Within r2SCAN, Al₂CaSb₂O₇ in R3̄ is found to have an electron self-trapping energy of 0.32 eV and a depth of the self-trapped electron's level of 1.47 eV.